First-principles data

Ga6NP4As (P3m1) by GFN1-xTB (tight binding) -> bulk elastic modulus 69 GPa
CsCd4Bi3 (P4/mmm) by PBEsol (remark: doubtful: it relaxed to a cell whose proportions differ from the given one's by over 8%) -> bulk elastic modulus 28 GPa
V4W3 (R-3m) by MACE-MPA-0 (machine-learned potential) -> bulk elastic modulus 271 GPa
Ba3SiI2 (Immm) by PET-MAD-S 1.6 (machine-learned potential) -> bulk elastic modulus 20 GPa
CdIrLi2 (I4/mmm) by PET-OMat-S (machine-learned potential) -> bulk elastic modulus 73 GPa
LiAgAlGaS4 (I-4) by PBEsol -> bulk elastic modulus 58 GPa
AlB7P6As2 (P3m1) by MACE-MPA-0 (machine-learned potential) -> bulk elastic modulus 124 GPa
In2GaPAs2 (I-4m2) by r2SCAN -> bulk elastic modulus 65 GPa
NaScSn2O6 (R3) by SevenNet-l3i5+D3(BJ) (machine-learned potential) -> bulk elastic modulus 141 GPa
Sc4RuNi (I422), P = 4 GPa by PBEsol -> bulk elastic modulus 111 GPa
Re7Fe (Fm-3m), lattice parameters set to Mn7Fe values by PBEsol -> bulk elastic modulus 1257 GPa
Fe3Co3Pt2 (Fmmm) by SevenNet-l3i5 (machine-learned potential) -> bulk elastic modulus 246 GPa
ScTaMn4 (P4/mmm) by PET-OMat-S (machine-learned potential) -> bulk elastic modulus 99 GPa
IrAu7 (Fm-3m) by vdW-DF2 -> bulk elastic modulus 106 GPa
Ti2MoGe2 (P4/mbm) by PBEsol -> bulk elastic modulus 172 GPa
SrTlO6Br (P312) by MACE-MPA-0 (machine-learned potential) -> bulk elastic modulus 74 GPa
Nb2WCo5Ni4 (Pmm2) by SevenNet-l3i5 (machine-learned potential) -> bulk elastic modulus 226 GPa
Hg3Zn5S7Se (P3m1) by Stillinger-Weber (force field) -> bulk elastic modulus 84 GPa
SnZnSSe (P2/m) by MACE-MPA-0 (machine-learned potential) -> bulk elastic modulus 61 GPa
Fe6CN2 (P-31m) by PBEsol -> bulk elastic modulus 266 GPa
RuIr3Ni4Ge4 (P3m1) by PET-OMat-S (machine-learned potential) -> bulk elastic modulus 162 GPa
Zr2Au4Cd3 (P-3m1) by PBEsol -> bulk elastic modulus 129 GPa
LiGeBiTe3 (P3m1) by LDA -> bulk elastic modulus 41 GPa
TiMo4Ge3 (I4/mmm) by PBEsol -> bulk elastic modulus 194 GPa